transition-state theory on rev-vdW-DF2//r²SCAN+rVV10 predicts that the reaction HfI4 → HfI3* + I* at a full inhibitor layer of acetic acid (bound by AcOH → C2H3O2* + ½ H2; 7.6 per nm²) on pristine Ru(0001) (1.57 nm² slab cell, gas phase at 10 Pa) (remark: not checked against measurements; from a constrained structure, not a true saddle; the inhibitors move aside, over an unknown barrier; the top may be a constrained point on the way into the layer; with estimated vibrations) has a log10 of the first-order rate constant for reaction of the adsorbed species, in s⁻¹, at 250 °C of -0.5.
transition-state theory on HSE06-D3(BJ)//r²SCAN+rVV10 gives the reaction O-H* + Hf(MeCp)2Me2 → O-Hf(MeCp)2Me* + CH4 (Hf(MeCp)2Me2 = dimethylbis(methylcyclopentadienyl)hafnium) at a full inhibitor layer of acetylacetone (enol) (bound by Hacac + OH* → C5H7O2* + H2O; 3.3 per nm²) on amorphous HfO2 with 6.7 OH per nm² (1.19 nm² cell, gas at 10 Pa) (remark: not checked against measurements; from a constrained structure, not a true saddle; one patch of a glass that a learned potential made; with estimated vibrations) a log10 of the first-order rate constant for reaction of the adsorbed species, in s⁻¹, at 250 °C of -24.4.